Computed values

[r2SCAN+rVV10] polar orthorhombic (Pca21) ZrO2 with La on 12.5% of the cation sites and Nb on 12.5% of the cation sites, stress-free, one quasi-random Zr24La4Nb4O64 cell, uniform polarization reversal with the polar and spacer layers swapping roles (remark: not checked against measurements; the polar phase is strongly distorted): energy difference between the reversed and initial states at fixed dopant positions = -7.0 meV per formula unit, switched charge density along c divided by two (P_s) = 37.8 μC cm⁻²
[r2SCAN+rVV10] polar orthorhombic (Pca21) HfO2 with 6.25% Si on the cation sites, the dopants filling adjacent cation planes in turn, normal to the b axis, stress-free, Hf30Si2O64 cell, uniform polarization reversal through the tetragonal structure (remark: not checked against measurements): energy difference between the reversed and initial states at fixed dopant positions = 0.4 meV per formula unit, switched charge density along c divided by two (P_s) = 42.0 μC cm⁻²
[DFT-PBEsol] Lu,Ta-codoped polar orthorhombic ZrO2 (Pca2₁) with 3.12% Lu and 3.12% Ta on the cation sites, stress-free, one quasi-random Zr30LuTaO64 cell, uniform polarization reversal with the polar and spacer layers swapping roles (remark: not checked against measurements): energy difference between the reversed and initial states at fixed dopant positions = -0.1 meV per formula unit, switched charge density along c divided by two (P_s) = 54.3 μC cm⁻²
[r2SCAN+rVV10] wurtzite AlN alloyed with Sc at 37.5% of the cation sites, stress-free, one quasi-random Al30Sc18N48 cell, uniform polarization reversal through the layered hexagonal structure (remark: not checked against measurements): energy difference between the reversed and initial states at fixed dopant positions = -0.6 meV per formula unit
[DFT-r2SCAN] germanium-doped Hf0.5Zr0.5O2 in the polar Pca2_1 phase, Ge on 3.12% of cation sites, stress-free, one quasi-random Zr16Hf15GeO64 cell, uniform polarization reversal with the polar and spacer layers swapping roles (remark: not checked against measurements): energy difference between the reversed and initial states at fixed dopant positions = 0.1 meV per formula unit, switched charge density along c divided by two (P_s) = 47.6 μC cm⁻²
[DFT-PBEsol] germanium-doped Hf0.5Zr0.5O2 in the polar Pca2_1 phase, Ge on 6.25% of cation sites, (111) film at +2% biaxial strain, one quasi-random Hf15Zr15Ge2O64 cell, uniform polarization reversal with the polar and spacer layers swapping roles (remark: not checked against measurements): energy difference between the reversed and initial states at fixed dopant positions = 0.5 meV per formula unit, switched charge density along c divided by two (P_s) = 38.3 μC cm⁻²
[r2SCAN+rVV10] HfO2 in the polar orthorhombic Pca2_1 structure doped with Si at 6.25% of cation sites and containing uncompensated O vacancies at 1.56% of O sites, stress-free, one quasi-random Hf30Si2O63 cell, uniform polarization reversal with the polar and spacer layers swapping roles (remark: not checked against measurements): energy difference between the reversed and initial states at fixed dopant positions = 26.0 meV per formula unit, switched charge density along c divided by two (P_s) = 41.7 μC cm⁻²
[DFT-r2SCAN] wurtzite AlN with La on 8.33% of the cation sites, (0001) film at -3% biaxial strain, one quasi-random Al44La4N48 cell, uniform polarization reversal through the layered hexagonal structure (remark: not checked against measurements): energy difference between the reversed and initial states at fixed dopant positions = 0.3 meV per formula unit, switched charge density along c divided by two (P_s) = 141.3 μC cm⁻²
[DFT-PBEsol] magnesium-doped Hf0.5Zr0.5O2 in the polar Pca2_1 phase, Mg on 3.12% of cation sites with compensating V_O on 1.56% of O sites, (111) film at +3% biaxial strain, one quasi-random Zr16Hf15MgO63 cell, uniform polarization reversal with the polar and spacer layers swapping roles (remark: not checked against measurements): energy difference between the reversed and initial states at fixed dopant positions = 9.0 meV per formula unit, switched charge density along c divided by two (P_s) = 41.1 μC cm⁻²
[DFT (LDA)] cerium-doped Hf0.5Zr0.5O2 in the polar Pca2_1 phase, Ce on 12.5% of cation sites, stress-free, one quasi-random Hf14Zr14Ce4O64 cell, uniform polarization reversal through the tetragonal structure (remark: not checked against measurements): energy difference between the reversed and initial states at fixed dopant positions = 3.6 meV per formula unit, switched charge density along c divided by two (P_s) = 50.1 μC cm⁻²
[DFT-r2SCAN] germanium-doped Hf0.5Zr0.5O2 in the polar Pca2_1 phase, Ge on 9.38% of cation sites, stress-free, one quasi-random Zr15Hf14Ge3O64 cell, uniform polarization reversal with the polar and spacer layers swapping roles (remark: not checked against measurements): energy difference between the reversed and initial states at fixed dopant positions = -1.0 meV per formula unit, switched charge density along c divided by two (P_s) = 35.7 μC cm⁻²
[DFT (LDA)] polar orthorhombic (Pca21) HfO2 with 6.25% Ce on the cation sites, the dopants filling adjacent cation planes in turn, normal to the b axis, stress-free, Hf30Ce2O64 cell, uniform polarization reversal with the polar and spacer layers swapping roles (remark: not checked against measurements): energy difference between the reversed and initial states at fixed dopant positions = -0.1 meV per formula unit, switched charge density along c divided by two (P_s) = 54.4 μC cm⁻²
[DFT (LDA)] polar orthorhombic (Pca21) Hf0.5Zr0.5O2 with La on 3.12% of the cation sites, Y on 3.12% of the cation sites and compensating vacancies on 1.56% of the O sites, stress-free, one quasi-random Hf15Zr15LaYO63 cell, uniform polarization reversal with the polar and spacer layers swapping roles (remark: not checked against measurements): energy difference between the reversed and initial states at fixed dopant positions = 19.3 meV per formula unit, switched charge density along c divided by two (P_s) = 50.5 μC cm⁻²
[DFT (LDA)] polar orthorhombic (Pca21) ZrO2 with Mg on 3.12% of the cation sites and compensating vacancies on 1.56% of the O sites, (001) film at -3% biaxial strain, one quasi-random Zr31MgO63 cell, uniform polarization reversal with oxygen crossing the cation planes, through Pbcm (remark: not checked against measurements): energy difference between the reversed and initial states at fixed dopant positions = -0.1 meV per formula unit, switched charge density along c divided by two (P_s) = 65.4 μC cm⁻²
[DFT-r2SCAN] HfO2 in the polar orthorhombic Pca2_1 structure with Y replacing 6.25% of the cations and O vacancies on 1.56% (compensating) and 3.12% (uncompensated) of the O sites, stress-free, one quasi-random Hf30Y2O61 cell, uniform polarization reversal with the polar and spacer layers swapping roles (remark: not checked against measurements; an electronic state is unsure): energy difference between the reversed and initial states at fixed dopant positions = 18.0 meV per formula unit
[DFT-PBEsol] scandium-doped Hf0.5Zr0.5O2 in the polar Pca2_1 phase, Sc on 6.25% of cation sites with compensating V_O on 1.56% of O sites, (111) film at +3% biaxial strain, one quasi-random Hf15Zr15Sc2O63 cell, uniform polarization reversal through the tetragonal structure (remark: not checked against measurements): energy difference between the reversed and initial states at fixed dopant positions = 7.1 meV per formula unit, switched charge density along c divided by two (P_s) = 40.6 μC cm⁻²
[DFT (LDA)] Hf0.5Zr0.5O2 in the polar orthorhombic Pca2_1 structure with Y replacing 6.25% of the cations and O vacancies on 1.56% (compensating) and 1.56% (uncompensated) of the O sites, stress-free, one quasi-random Hf15Zr15Y2O62 cell, uniform polarization reversal through the tetragonal structure (remark: not checked against measurements): energy difference between the reversed and initial states at fixed dopant positions = 12.6 meV per formula unit, switched charge density along c divided by two (P_s) = 50.3 μC cm⁻²
[DFT-r2SCAN] La,W-codoped polar orthorhombic HfO2 (Pca2₁) with 12.5% La and 6.25% W on the cation sites, stress-free, one quasi-random Hf26La4W2O64 cell, uniform polarization reversal with the polar and spacer layers swapping roles (remark: not checked against measurements): energy difference between the reversed and initial states at fixed dopant positions = 12.3 meV per formula unit, switched charge density along c divided by two (P_s) = 41.9 μC cm⁻²
[DFT (LDA)] barium-doped HfO2 in the polar Pca2_1 phase, Ba on 3.12% of cation sites with compensating V_O on 1.56% of O sites, (111) film at -1% biaxial strain, one quasi-random Hf31BaO63 cell, uniform polarization reversal with the polar and spacer layers swapping roles (remark: not checked against measurements): energy difference between the reversed and initial states at fixed dopant positions = 39.7 meV per formula unit, switched charge density along c divided by two (P_s) = 53.8 μC cm⁻²
[DFT-PBEsol] calcium-doped Hf0.5Zr0.5O2 in the polar Pca2_1 phase, Ca on 3.12% of cation sites with compensating V_O on 1.56% of O sites, (111) film at +2% biaxial strain, one quasi-random Zr16Hf15CaO63 cell, uniform polarization reversal with the polar and spacer layers swapping roles (remark: not checked against measurements): energy difference between the reversed and initial states at fixed dopant positions = 10.6 meV per formula unit, switched charge density along c divided by two (P_s) = 45.6 μC cm⁻²
[DFT-r2SCAN] yttrium-doped Hf0.5Zr0.5O2 in the polar Pca2_1 phase, Y on 6.25% of cation sites with compensating V_O on 1.56% of O sites, (001) film at 0% biaxial strain, one quasi-random Hf15Zr15Y2O63 cell, uniform polarization reversal through the tetragonal structure (remark: not checked against measurements): energy difference between the reversed and initial states at fixed dopant positions = 16.2 meV per formula unit, switched charge density along c divided by two (P_s) = 46.9 μC cm⁻²
[DFT-PBEsol] polar orthorhombic (Pca21) ZrO2 with Ga on 3.12% of the cation sites and F on 1.56% of the anion sites, stress-free, one quasi-random Zr31GaO63F cell, uniform polarization reversal with the polar and spacer layers swapping roles (remark: not checked against measurements): energy difference between the reversed and initial states at fixed dopant positions = 15.7 meV per formula unit, switched charge density along c divided by two (P_s) = 51.0 μC cm⁻²
[DFT-PBEsol] polar orthorhombic (Pca21) HfO2 with Sc on 6.25% of the cation sites and F on 3.12% of the anion sites, stress-free, one quasi-random Hf30Sc2O62F2 cell, uniform polarization reversal with the polar and spacer layers swapping roles (remark: not checked against measurements): energy difference between the reversed and initial states at fixed dopant positions = 34.4 meV per formula unit, switched charge density along c divided by two (P_s) = 52.2 μC cm⁻²
[r2SCAN+rVV10] calcium-doped HfO2 in the polar Pca2_1 phase, Ca on 3.12% of cation sites with compensating V_O on 1.56% of O sites, (111) film at +1% biaxial strain, one quasi-random Hf31CaO63 cell, uniform polarization reversal with the polar and spacer layers swapping roles (remark: not checked against measurements): energy difference between the reversed and initial states at fixed dopant positions = 13.8 meV per formula unit, switched charge density along c divided by two (P_s) = 48.2 μC cm⁻², out-of-plane spontaneous polarisation = 27.8 μC cm⁻²
[r2SCAN+rVV10] ZrO2 in the polar orthorhombic Pca2_1 structure with Al replacing 6.25% of the cations and O vacancies on 1.56% (compensating) and 1.56% (uncompensated) of the O sites, stress-free, one quasi-random Zr30Al2O62 cell, uniform polarization reversal through the tetragonal structure (remark: not checked against measurements; a structure wasn't relaxed in its final electronic state): energy difference between the reversed and initial states at fixed dopant positions = 61.0 meV per formula unit
[r2SCAN+rVV10] Mo-doped polar orthorhombic (Pca2_1) ZrO2 with Mo on 12.5% of the cation sites and compensating vacancies on 6.25% of the cation sites, stress-free, one quasi-random Zr26Mo4O64 cell, uniform polarization reversal with the polar and spacer layers swapping roles (remark: not checked against measurements): energy difference between the reversed and initial states at fixed dopant positions = 7.9 meV per formula unit, switched charge density along c divided by two (P_s) = 40.4 μC cm⁻²
[DFT-PBEsol] lead-doped HfO2 in the polar Pca2_1 phase, Pb on 3.12% of cation sites with compensating V_O on 1.56% of O sites, stress-free, one quasi-random Hf31PbO63 cell, uniform polarization reversal with the polar and spacer layers swapping roles (remark: not checked against measurements): energy difference between the reversed and initial states at fixed dopant positions = 24.6 meV per formula unit, switched charge density along c divided by two (P_s) = 50.9 μC cm⁻²
[DFT-PBEsol] Ga,Nb-codoped polar orthorhombic ZrO2 (Pca2₁) with 3.12% Ga and 3.12% Nb on the cation sites, stress-free, one quasi-random Zr30GaNbO64 cell, uniform polarization reversal with the polar and spacer layers swapping roles (remark: not checked against measurements): energy difference between the reversed and initial states at fixed dopant positions = -1.0 meV per formula unit, switched charge density along c divided by two (P_s) = 52.0 μC cm⁻²
[DFT-PBEsol] Y,Ta-codoped polar orthorhombic ZrO2 (Pca2₁) with 6.25% Y and 6.25% Ta on the cation sites, (001) film at 0% biaxial strain, one quasi-random Zr28Y2Ta2O64 cell, uniform polarization reversal through the tetragonal structure (remark: not checked against measurements): energy difference between the reversed and initial states at fixed dopant positions = -3.5 meV per formula unit, switched charge density along c divided by two (P_s) = 53.6 μC cm⁻²
[DFT (LDA)] Gd,Ta-codoped polar orthorhombic ZrO2 (Pca2₁) with 3.12% Gd and 3.12% Ta on the cation sites, stress-free, one quasi-random Zr30GdTaO64 cell, uniform polarization reversal with the polar and spacer layers swapping roles (remark: not checked against measurements): energy difference between the reversed and initial states at fixed dopant positions = -0.1 meV per formula unit, switched charge density along c divided by two (P_s) = 56.1 μC cm⁻²
[DFT (LDA)] ZrO2 in the polar orthorhombic Pca2_1 structure with Y replacing 6.25% of the cations and O vacancies on 1.56% (compensating) and 3.12% (uncompensated) of the O sites, stress-free, one quasi-random Zr30Y2O61 cell, uniform polarization reversal with the polar and spacer layers swapping roles (remark: not checked against measurements; an electronic state is unsure): energy difference between the reversed and initial states at fixed dopant positions = 10.2 meV per formula unit, switched charge density along c divided by two (P_s) = 53.6 μC cm⁻²
[DFT-r2SCAN] Pca2₁ Hf0.25Zr0.75O2 with an uncompensated oxygen-vacancy concentration of 6.25% of the O sublattice, stress-free, one quasi-random Zr24Hf8O60 cell, uniform polarization reversal through the tetragonal structure (remark: not checked against measurements; an electronic state is unsure): energy difference between the reversed and initial states at fixed dopant positions = 11.5 meV per formula unit